[r2SCAN+rVV10] Lu3Pd4(11-20) surface (#148): γ_surf = 1.6 J/m2
[DFT-r2SCAN] La3RuGe3(010) surface (#63): γ_surf = 1.0 J/m2
[DFT-PBEsol] Ho5Tl4 (P63/mcm), (21-30) surface: γ_surf = 1.2 J/m2
[DFT-r2SCAN] Be8Cd8Ge16BiP31(11-2) surface (#1) (remark: may be polar): γ_surf = 0.9 J/m2
[DFT-r2SCAN] WC-type HfS (P-6m2), (10-10) surface: γ_surf = 1.8 J/m2
[DFT-r2SCAN] CaZnBi2(101) surface (#139) (remark: perhaps lowered by a distortion): γ_surf = 0.4 J/m2
[DFT-r2SCAN] Nb2W3Mo4 (I4/mmm), (116) surface: γ_surf = 3.4 J/m2
[r2SCAN+rVV10] Al2GeS(110) surface (#122): γ_surf = 0.9 J/m2
[DFT-r2SCAN] HfCoGa(30-32) surface (#189): γ_surf = 2.1 J/m2
[DFT-r2SCAN] NiGa7Al24N32(10-1) surface (#8) (remark: may be polar): γ_surf = 3.0 J/m2
[DFT-r2SCAN] Ge5Te6(01-18) surface (#166) (remark: perhaps lowered by a distortion): γ_surf = 0.2 J/m2
[DFT-r2SCAN] CaSm2FeS5(102) surface (#140): γ_surf = 0.5 J/m2
[DFT-r2SCAN] RbZn4(BO3)3 (P2/c), (10-2) surface: γ_surf = 0.6 J/m2
[DFT-r2SCAN] Rb8Na16TaSb7Se32(301) surface (#121) (remark: perhaps lowered by a distortion): γ_surf = 0.3 J/m2
[DFT-r2SCAN] La2Ni3Ir(20-25) surface (#166), spin polarization neglected (remark: perhaps lowered by a distortion): γ_surf = 1.2 J/m2
[r2SCAN+U+rVV10] Fe2WO6(021) surface (#60): γ_surf = 1.3 J/m2
[DFT-r2SCAN] NiPt5 (Cmmm), (151) surface: γ_surf = 1.8 J/m2
[DFT-r2SCAN] Fe2CoAl8 (C2/m), (40-1) surface: γ_surf = 1.4 J/m2
[DFT-r2SCAN] La4Mg3O9(110) surface (#9): γ_surf = 0.9 J/m2
[DFT-r2SCAN] CaZnO2 (Pnma), (101) surface: γ_surf = 1.0 J/m2
[DFT-PBEsol] HfZn2Al (P4/mmm), (100) surface: γ_surf = 2.0 J/m2
[DFT-r2SCAN] Al2SbP(112) surface (#122): γ_surf = 0.9 J/m2
[DFT-r2SCAN] D8m W5Si3(111) surface: γ_surf = 2.6 J/m2
[DFT-r2SCAN] La7ScTi8Sb8O48(11-20) surface (#149) (remark: perhaps lowered by a distortion): γ_surf = 2.0 J/m2
[r2SCAN+rVV10] In7AlSb8 (F-43m), (331) surface (remark: may be polar): γ_surf = 0.7 J/m2
[DFT-r2SCAN] InAlP2 (P-4m2), (112) surface: γ_surf = 0.9 J/m2
[r2SCAN+rVV10] Zr8N5(101) surface (#115): γ_surf = 2.5 J/m2
[r2SCAN+rVV10] Ag2SiTe3(112) surface (#44): γ_surf = 0.3 J/m2
[r2SCAN+rVV10] HfTe4 (P4/mcc), (210) surface: γ_surf = 0.4 J/m2
[DFT-r2SCAN] Zr2Si(20-21) surface (#189): γ_surf = 2.0 J/m2
[DFT-r2SCAN] Sr2Ni9Ge (Cmmm), (131) surface: γ_surf = 1.5 J/m2
[DFT-r2SCAN] Mg16Ti7SiO32(110) surface (#5) (remark: may be polar): γ_surf = 1.8 J/m2